1. a free-standing (011) film of 8 cation layers cut from polar orthorhombic (Pca21) HfO2, polar axis c, with 5 H2O taken up on each face per 37 Å² cell: LDA on r2SCAN+rVV10 geometries (remark: the same calculation in r2SCAN+rVV10 missed its lab check; includes the effect of the field from its faces' net charge; rough, as the bare film leaves this phase) energy of adsorption on the initially bare film, per H2O (negative when energetically favoured) -1.361 eV
2. gaseous tris(diethylamido)gallium (Ga(NEt2)3), C atom (bonded to 2 H, N and C; one of 6 alike), isolated molecule: r2SCAN on r2SCAN+rVV10 geometries atoms-in-molecules (AIM) charge on C in the ground state 0.40 e, final-state Bader charge of C, including the core-hole charge -0.73 e, spread of the C 1s initial-state shifts across like atoms (highest minus lowest) 0.13 eV
3. electron ionization of gaseous AlCl3(C2H4) with neutral loss of AlCl3 to leave C2H4⁺ and 2 free electrons: CCSD(T)//ωB97X-D3(BJ) (remark: not checked against measurements) reaction threshold energy from thermochemistry at 0 K 10.97 eV
4. the gas-phase dissociative ionization e⁻ + GeH3(NMe2) → GeH2(NMe2) + H⁺ + 2 e⁻: B2GP-PLYP-D3(BJ)//ωB97X-D3(BJ) (remark: not checked against measurements) reaction threshold energy from thermochemistry at 0 K 16.86 eV
5. InGaZnO4 (amorphous, low density, 4.75 g/cm³), Zn atom (bonded to 4 O; 2.31 Å from the defect) at an O vacancy holding one H (charge -1; as H on metal; the missing O was bonded to 1 In and 2 Ga; nearest metals Ga at 1.6 Å, Ga at 1.8 Å, In at 2.3 Å, Zn at 3.2 Å and Zn at 3.2 Å): r²SCAN (remark: not checked against measurements; a learned potential made the glass; metals trap two of the electrons, and in HSE06 such forms are almost never as stable as charge +1; without the cell's charged background, about 0.2 eV higher per unit of positive charge; with the core hole its sign may differ) Zn 1s binding energy shift in the initial-state approximation, relative to the Zn mean in the pristine film 0.13 eV, initial-state Zn 1s core-level shift (CLS) from the same atom's binding energy in the pristine structure -0.09 eV
6. W_4/SiO2(101) (α-cristobalite, 4.9 Si-CH3 nm⁻²), lowest form found, unreacted with the surface: rev-vdW-DF2 (remark: the same calculation in r2SCAN+rVV10 missed its lab check; rests on an intact structure that is metastable against reacting with the surface) binding energy per atom relative to isolated adatoms (positive = bound) 4.09 eV, reaction energy for cluster(N) → cluster(N−1) + isolated adatom, all adsorbed 5.69 eV
7. the reaction CH2C(O)CHC(C)O* → CH2C(O)CC(C)O* + H* on Mo(321): harmonic transition-state theory on RPBE//rev-vdW-DF2 base-10 logarithm of the forward reaction rate constant in s⁻¹ at 200 °C 1.2, base-10 logarithm of the forward reaction rate constant in s⁻¹ at 300 °C 3.3, base-10 logarithm of the forward reaction rate constant in s⁻¹ at 400 °C 4.8, log10 of the backward rate constant in site⁻¹ s⁻¹ at 300 °C and unit coverages 3.1
8. GaN (gallium nitride), N vacancy, charge +1, atom: Ga with 3 N at 1.93 to 1.94 Å, 1.9 Å from the defect: r²SCAN (remark: the vacancy's electrons may be shared out unevenly) QTAIM atomic charge of Ga in the ground state 1.25 e, change in Ga Bader charge relative to the perfect crystal -0.36 e
9. amorphous 3:2:1 indium-gallium-zinc oxide, In atom (neighbours O at 2.04, 2.05, 2.05 and 2.12 Å; nearest metal Ga at 3.28 Å; 2.5 Å from the defect) at an O vacancy (charge +1; the missing O was bonded to 3 In and 1 Ga; nearest metals In at 1.9 Å, In at 2.3 Å, In at 2.5 Å, Ga at 2.8 Å and In at 3.8 Å): HSE06 on r2SCAN geometries (remark: a learned potential made the glass; it may ionize in a larger cell; this form is never the stable one in HSE06) s-channel spin population in the atom's projector augmented-wave sphere 0.009 electrons, on-site p spin magnetisation within the PAW radius 0.003 electrons, d-orbital spin population in the atom's PAW sphere 0.003 electrons
10. TS for gas-phase activation of SiH2Cl2 by RhCl(PF3)2 via oxidative addition to form Rh(SiH2Cl)Cl2(PF3)2, singlet path: ωB97X-D3(BJ) imaginary frequency magnitude 93 1/cm, Hirshfeld fragment charge (first reactant) 0.01 e
11. gas-phase dissociative electron attachment e⁻ + AlCl2(OMe) → AlCl2 + OCH3⁻: B2GP-PLYP-D3(BJ)//ωB97X-D3(BJ) (remark: not checked against measurements) reaction threshold energy from thermochemistry at 0 K 3.35 eV
12. wurtzite AlN doped with 33.3% In on the cation sites, (0001) film at 0% biaxial strain, one quasi-random Al32In16N48 cell: PBEsol (remark: not checked against measurements) unit-cell edge length a 3.246 Å, lattice parameter c 5.237 Å
13. bare Ru(0001) surface, intact adsorbed benzaldehyde, coverage 0.99 per nm²: r2SCAN on r2SCAN+rVV10 geometries Φ (with adsorbate) 4.16 eV
14. LiTaO3 (lithium tantalate) (space group R3c), LiNbO3-type structure, in uniaxial strain normal to (0001), lateral lattice held: PBEsol (remark: past the first instability in r2SCAN) true stress σ at a tensile strain of 27% 30.1 GPa, true stress σ at a tensile strain of 30% 29.3 GPa
15. SiO2 on strained Si0.75Ge0.25(001), lattice-matched in-plane to Si, Si dangling bond (backed by two Si and one Ge, a centre of the Pb family) near the interface, 0.9 Å into the Si0.75Ge0.25 from interface 1, total charge 0, reaction: Si-H → bare Si + H on a nearby anion: HSE06 (remark: one path at one site in one model; this method missed its lab check) energy barrier from the initial state to the transition state 2.02 eV, reverse energy barrier 0.08 eV, reaction energy 1.93 eV
16. titanium–cesium neutral-atom pair in isolation, lowest electronic state found, spin-unrestricted: scalar-relativistic r2SCAN number of spin-up minus spin-down electrons with the atoms 1.4 Å apart 5, number of spin-up minus spin-down electrons with the atoms 1.5 Å apart 5, number of spin-up minus spin-down electrons with the atoms 1.6 Å apart 3, number of spin-up minus spin-down electrons with the atoms 1.8 Å apart 3, number of spin-up minus spin-down electrons with the atoms 2 Å apart 3, number of spin-up minus spin-down electrons with the atoms 2.2 Å apart 3
17. zinc-blende Ge0.5Si0.5, Fe atom occupying a Ge lattice site, ordered model, charge -1, 1 unpaired electron, no free-carrier scattering, 1e20 defects/cm³: HSE06 (partly with r2SCAN force constants) + T-matrix and Boltzmann transport (remark: the same calculation in r2SCAN missed its lab check on dopants that give free carriers; leaves out scattering by the defect's spin or reorientation; rough, as its electronic state depends on the k-points; the real, disordered material conducts heat much less well) kL (T = 200 K) 37.2 W/mK, kL (T = 400 K) 26.6 W/mK, kL (T = 600 K) 21.6 W/mK
18. NiSi (nickel monosilicide) (space group Pnma), Cl trapped at a vacancy of Ni, Cl next to 5 Ni and 1 Si, one Si atom moved from its own site to a site of Ni: RPBE on rescaled r2SCAN geometries (remark: not checked against measurements; the small cell strains the interstitial, raising its energy) Eb of interstitial Cl to the vacancy (no ZPE, Eb > 0 for attraction) 1.79 eV, Cl–vacancy binding energy (relative to interstitial Cl, positive for attraction, with r2SCAN ZPE correction) 1.78 eV
19. Si (silicon), Sb–vacancy pair, charge -2, spin 1/2, about D3d symmetry, nucleus: Si with 4 Si at 2.34 to 2.37 Å, 2.34 Å from the atom with the most spin, mean of 12 alike: HSE06 (remark: probably depends on the cell's size; sensitive to the k-mesh; the isotropic part lacks core polarization) ²⁹Si a_iso 4.56 MHz, anisotropic HF interaction constant b for ²⁹Si (defined by A∥ = a + 2b) 0.30 MHz
20. the reaction NH2* + O* → NH* + OH* on Cu(111): harmonic transition-state theory on optB88-vdW//rev-vdW-DF2 (remark: the same calculation in rev-vdW-DF2 missed its lab check on barriers) log₁₀(k1/s⁻¹), forward step, per site with θ = 1 for each adsorbed reactant, T = 200 °C 6.1, log₁₀(k1/s⁻¹), forward step, per site with θ = 1 for each adsorbed reactant, T = 300 °C 7.3, log₁₀(k1/s⁻¹), forward step, per site with θ = 1 for each adsorbed reactant, T = 400 °C 8.2, log10 of the backward rate constant in site⁻¹ s⁻¹ at 300 °C and unit coverages 5.8
21. gaseous GaCl2(NC4H8), name: dichloro(pyrrolidino)gallium: ωB97M-V//ωB97X-D3(BJ) ionization energy without geometry relaxation 8.67 eV
22. an NbOI2-type monolayer of NbOI2, at +2% strain along the metal-oxygen chain axis with the other axis held, uniform polarization reversal at fixed lattice: LDA (remark: not checked against measurements) switching barrier 13.77 meV per 8-atom cell
23. gallium–niobium neutral-atom pair in isolation, lowest electronic state found, relative to the separate atoms: scalar-relativistic MP2 (remark: not checked against measurements; less sure, as one determinant describes the pair poorly) V(r = 1.5 Å) 15.94 eV, V(r = 1.6 Å) 9.851 eV, V(r = 1.8 Å) 3.005 eV
24. amorphous 4:2:3 indium-gallium-zinc oxide, O atom (bonded to 2 In and 1 Ga; to 3 In and 1 Ga without the defect; 3.26 Å from the defect) at interstitial H (charge -1; as a hydroxyl; nearest metals In at 2.6 Å, In at 2.7 Å, In at 3.0 Å, Zn at 3.0 Å and In at 3.2 Å): r²SCAN (remark: such values missed their lab check; a learned potential made the glass; metals trap two of the electrons, and in HSE06 such forms are almost never as stable as charge +1) C_Q (e²qQ/h) of ¹⁷O 5.04 MHz, asymmetry ηQ of the quadrupole coupling tensor 0.39